Simulation summary

Al<sub>2</sub>Ga<sub>3</sub>P<sub>4</sub>Sb(11-20) (R3m) (t<sub>film</sub> = 5.9 Å) was studied in r²SCAN+SOC (remark: doubtful: it includes the strain energy of another functional's geometry), where its surface energy equals 0.83 J/m².

The (100) surface of MgAg2GeSe4 (I-4) (5.9 Å film) was studied in GGA-PBEsol, where its surface energy equals 0.36 J/m².

Within rev-vdW-DF2, TaTi<sub>2</sub>Ge<sub>6</sub>(001) (C222) (t<sub>film</sub> = 6.7 Å) (remark: doubtful: it includes the strain energy of another functional's geometry) is found to have a surface energy of 1.69 J/m².

Within HSE, the (11-20) surface of Ru2RhCoAl4 (R3m) (8.3 Å film) (remark: doubtful: it includes the strain energy of another functional's geometry) is found to have a surface energy of 2.56 J/m².

Within r²SCAN+SOC, SnCu<sub>5</sub>(100) (Cmmm) (t<sub>film</sub> = 7.6 Å) (remark: doubtful: it includes the strain energy of another functional's geometry) is found to have a surface energy of 1.30 J/m².

Within HSE, the (11-20) surface of LaPd2Ga (R-3m) (4.4 Å film) (remark: doubtful: it includes the strain energy of another functional's geometry) is found to have a surface energy of 1.08 J/m².

strontium pyrotantalate(110) (C2/m) (t<sub>film</sub> = 5.6 Å) was studied in r²SCAN+D3(BJ), where its surface energy equals 0.80 J/m².

The (100) surface of K2NaCdF6 (I4/m) (12.0 Å film) was studied in HISS (remark: doubtful: it includes the strain energy of another functional's geometry), where its surface energy equals 0.35 J/m².

MnLiF<sub>4</sub>(010) (P2<sub>1</sub>/c) (t<sub>film</sub> = 7.0 Å) was studied in SevenNet-l3i5 (machine-learned potential), where its surface energy equals 0.32 J/m².

Within GGA-PBEsol, AlGaBAs<sub>3</sub>(100) (Imm2) (t<sub>film</sub> = 5.6 Å) is found to have a surface energy of 0.82 J/m².

NiTiGe<sub>2</sub>(100) (P4/nmm) (t<sub>film</sub> = 7.4 Å) was studied in GGA-PBEsol, where its surface energy equals 1.82 J/m².

Ga<sub>3</sub>RhIr<sub>2</sub>Zr<sub>3</sub>(10-10) (P-62m) (t<sub>film</sub> = 12.4 Å) was studied in HSE (remark: doubtful: it includes the strain energy of another functional's geometry), where its surface energy equals 2.25 J/m².

Within HISS, ilmenite-type zinc tin trioxide(10-11) (t<sub>film</sub> = 17.5 Å) (remark: doubtful: it includes the strain energy of another functional's geometry) is found to have a surface energy of 1.89 J/m².

SnPt<sub>5</sub>(100) (C2/m) (t<sub>film</sub> = 16.7 Å) was studied in HISS (remark: doubtful: it includes the strain energy of another functional's geometry), where its surface energy equals 1.89 J/m².

Within MS1, indium(II) bromide(001) (Pnna) (t<sub>film</sub> = 10.3 Å) (remark: doubtful: it includes the strain energy of another functional's geometry) is found to have a surface energy of 0.03 J/m².

Within BEEF-vdW, Ca<sub>4</sub>SrS<sub>5</sub>(110) (C2/m) (t<sub>film</sub> = 11.4 Å) (remark: doubtful: it includes the strain energy of another functional's geometry) is found to have a surface energy of 1.10 J/m².

The (110) surface of MgNbZn2 (P4/mmm) (6.2 Å film) was studied in GGA-PBEsol, where its surface energy equals 1.49 J/m².

Within vdW-DF-cx, the (010) surface of Ti3Nb (Amm2) (9.5 Å film) (remark: doubtful: it includes the strain energy of another functional's geometry) is found to have a surface energy of 2.28 J/m².

Within DFT-LDA, the (11-20) surface of VPdS2 (P-6m2) (9.2 Å film) (remark: doubtful: it includes the strain energy of another functional's geometry) is found to have a surface energy of 1.37 J/m².

Al<sub>2</sub>In<sub>2</sub>PAs<sub>3</sub>(11-20) (P3m1) (t<sub>film</sub> = 6.2 Å) was studied in r²SCAN, where its surface energy equals 0.64 J/m².

Zn<sub>4</sub>Au<sub>5</sub>Ge(110) (P4/mmm) (t<sub>film</sub> = 4.5 Å) was studied in HSE (remark: doubtful: it includes the strain energy of another functional's geometry), where its surface energy equals 0.57 J/m².

Within DFT-LDA, the (001) surface of RhSb2 (P21/c) (6.0 Å film) (remark: doubtful: it includes the strain energy of another functional's geometry) is found to have a surface energy of 0.81 J/m².

Within HSE, the (100) surface of YNiP2 (I-4m2) (5.7 Å film) (remark: doubtful: it includes the strain energy of another functional's geometry) is found to have a surface energy of 1.69 J/m².

The (100) surface of BaMgGa3 (I-4m2) (13.5 Å film) was studied in GGA-PBEsol, where its surface energy equals 0.84 J/m².